Calculated properties

NZn₂ (P3̄, No. 147); DFT-r2SCAN; magnetization M: 0.0 μB/atom